Task: estimate the HISS result for CuRuY (Imma).
Answer: lowest Γ-point phonon frequency excluding acoustic modes (imaginary reported as negative) 111.9 cm^-1

Q: What does GGA-PBEsol give for ordered Cs₀.₂₅Rb₀.₇₅Sr₀.₅Ca₀.₅As (Fmm2) (at 0.5 GPa)?
A: The lowest Γ-point phonon frequency excluding acoustic modes (imaginary reported as negative) is 30.91 cm^-1.

Q: What does r²SCAN give for ZnCd₅S₆ (P3m1)?
A: The lowest Γ-point phonon frequency excluding acoustic modes (imaginary reported as negative) is 25.87 cm^-1, the Tr(κL)/3 at 300 K is 7.747 W/m-K, the lattice thermal conductivity perpendicular to the c axis at 300 K is 7.925 W/m-K and the isotropic average of the lattice thermal conductivity tensor at 300 K in the absence of isotopic disorder is 8.030 W/m-K.

Q: What does optB88-vdW give for RhMnTiSi (F-43m)?
A: The lowest Γ-point phonon frequency excluding acoustic modes (imaginary reported as negative) is 253.3 cm^-1.

Task: estimate the GGA-PBEsol result for Al₈NiTi₂ (P4/mmm).
Answer: lowest Γ-point phonon frequency excluding acoustic modes (imaginary reported as negative) 135.2 cm^-1, phonon contribution to the basal-plane electrical resistivity at 300 K 21.71 micro-ohm cm, 300 K lattice-scattering resistivity along c 43.06 micro-ohm cm, electron-phonon interaction constant lambda 0.375 and electron mean free path λ (300 K) 5.922 nm

Q: What does r²SCAN give for Al₂Ga₃N₄P (Cm) (-1% biaxial strain in the (010) plane)?
A: The lowest Γ-point phonon frequency excluding acoustic modes (imaginary reported as negative) is 111.1 cm^-1.

Q: What does HSE06 give for InAgAuNi (I-4m2) (remark: doubtful: differences from other cells or methods may come from unequal k-meshes, smearings or other settings)?
A: The lowest Γ-point phonon frequency excluding acoustic modes (imaginary reported as negative) is 102.1 cm^-1.

Q: What does GGA-PBEsol give for ordered BeSiP₁.₅Sb₀.₅ (C2)?
A: The lowest Γ-point phonon frequency excluding acoustic modes (imaginary reported as negative) is 128.2 cm^-1.

Q: What does HSE06 give for ZnMoZrHf (P4mm)?
A: The lowest Γ-point phonon frequency excluding acoustic modes (imaginary reported as negative) is 81.98 cm^-1.

Q: What does GGA-PBEsol give for ordered Ge₀.₂₅Si₀.₇₅C (P-4m2) (+1.5% uniaxial strain along [001])?
A: The lowest Γ-point phonon frequency excluding acoustic modes (imaginary reported as negative) is 203.5 cm^-1, the ε∞ (isotropic average) is 7.328 and the n∞ (orientational average) is 2.707.

Task: estimate the r²SCAN result for CsK2InCl6 (R3) (+1% biaxial strain in the (0001) plane).
Answer: lowest Γ-point phonon frequency excluding acoustic modes (imaginary reported as negative) 39.31 cm^-1, ε∞ (isotropic average) 2.394, n∞ (orientational average) 1.547 and double refraction (ne − no) -0.007

Task: estimate the LDA result for CdPbBr₂I₂ (C2/m).
Answer: lowest Γ-point phonon frequency excluding acoustic modes (imaginary reported as negative) 32.65 cm^-1

Task: estimate the PET-MAD-S 1.6 (machine-learned potential) result for HgAg₂SiSe₄ (I-42m) (+6.75% shear strain between [110] and [001]).
Answer: lowest Γ-point phonon frequency excluding acoustic modes (imaginary reported as negative) 17.18 cm^-1

Task: estimate the r²SCAN result for Al₂InSc₃N₆ (P-3m1).
Answer: lowest Γ-point phonon frequency excluding acoustic modes (imaginary reported as negative) 93.67 cm^-1, Tr(κL)/3 at 300 K 10.32 W/m-K, lattice thermal conductivity perpendicular to the c axis at 300 K 11.46 W/m-K, lattice thermal conductivity in the c direction at 300 K 8.052 W/m-K and isotropic average of the lattice thermal conductivity tensor at 300 K in the absence of isotopic disorder 10.33 W/m-K

Q: What does MACE-MPA-0 (machine-learned potential) give for SnAl₂Ru₃ (P-3m1) (on the lattice of Fe3Al2Sn)?
A: The lowest Γ-point phonon frequency excluding acoustic modes (imaginary reported as negative) is 177.1 cm^-1.

Task: estimate the HISS result for AlRhCo₂ (P4/mmm).
Answer: lowest Γ-point phonon frequency excluding acoustic modes (imaginary reported as negative) 194.1 cm^-1

Task: estimate the PET-MAD-S 1.6 (machine-learned potential) result for ordered AlSb₀.₇₅As₀.₂₅ (R-3m) (at 3 GPa).
Answer: lowest Γ-point phonon frequency excluding acoustic modes (imaginary reported as negative) 61.37 cm^-1

Q: What does GGA-PBEsol give for FeSe (P6₃/mmc)?
A: The lowest Γ-point phonon frequency excluding acoustic modes (imaginary reported as negative) is 105.8 cm^-1.

Task: estimate the GGA-PBEsol result for ordered LaTa₀.₅Nb₁.₅Ir₂ (C222).
Answer: lowest Γ-point phonon frequency excluding acoustic modes (imaginary reported as negative) 73.11 cm^-1

Q: What does GGA-PBEsol give for 2H-Ag (-2% biaxial strain in the (11-20) plane)?
A: The lowest Γ-point phonon frequency excluding acoustic modes (imaginary reported as negative) is 70.23 cm^-1.

Q: What does PET-OMat-S (machine-learned potential) give for TaPt5 (Cmmm)?
A: The lowest Γ-point phonon frequency excluding acoustic modes (imaginary reported as negative) is 89.19 cm^-1.

Q: What does PET-OMAD-S (machine-learned potential) give for VS (Pnma) (+1.5% shear strain between [001] and [100])?
A: The lowest Γ-point phonon frequency excluding acoustic modes (imaginary reported as negative) is 147.2 cm^-1.

Task: estimate the r²SCAN result for AgCuTlInSe4 (I-4).
Answer: lowest Γ-point phonon frequency excluding acoustic modes (imaginary reported as negative) 35.95 cm^-1

Q: What does r²SCAN give for In2AlSbAs2 (Cm)?
A: The lowest Γ-point phonon frequency excluding acoustic modes (imaginary reported as negative) is 49.82 cm^-1.

Q: What does GGA-PBEsol give for ZnAu (Pnma)?
A: The lowest Γ-point phonon frequency excluding acoustic modes (imaginary reported as negative) is 36.69 cm^-1.

Q: What does r²SCAN give for MoO3 (P63) (+2.4% biaxial strain in the (10-10) plane)?
A: The lowest Γ-point phonon frequency excluding acoustic modes (imaginary reported as negative) is 139.7 cm^-1, the ε∞ (isotropic average) is 5.351 and the n∞ (orientational average) is 2.313.
Measurements on unstrained MoO3 (Pnma) find an electronic permittivity of 5.31 and a refractive index of 2.3.

Q: What does r²SCAN give for TlLiS (P3m1) (+1.12% shear strain between [0001] and [1-100])?
A: The lowest Γ-point phonon frequency excluding acoustic modes (imaginary reported as negative) is 100.5 cm^-1, the ε∞ (isotropic average) is 5.908 and the n∞ (orientational average) is 2.431.

Q: What does HSE06 give for SrC₆ (R-3m)?
A: The lowest Γ-point phonon frequency excluding acoustic modes (imaginary reported as negative) is 87.61 cm^-1.

Q: What does GGA-PBEsol give for Hf2CrN3 (Immm) (+1.5% biaxial strain in the (001) plane)?
A: The lowest Γ-point phonon frequency excluding acoustic modes (imaginary reported as negative) is 134.0 cm^-1.

Task: estimate the GGA-PBEsol result for BaSrHf2O6 (R3).
Answer: lowest Γ-point phonon frequency excluding acoustic modes (imaginary reported as negative) 102.2 cm^-1, ε∞ (isotropic average) 4.061, n∞ (orientational average) 2.015 and double refraction (ne − no) -0.085

Task: estimate the GGA-PBEsol result for InNaK₂I₄ (P2/m) (-0.75% uniaxial strain along [010]).
Answer: lowest Γ-point phonon frequency excluding acoustic modes (imaginary reported as negative) 25.77 cm^-1, ε∞ (isotropic average) 3.843 and n∞ (orientational average) 1.960

Task: estimate the HISS result for PtRu₂ (Immm).
Answer: lowest Γ-point phonon frequency excluding acoustic modes (imaginary reported as negative) 133.4 cm^-1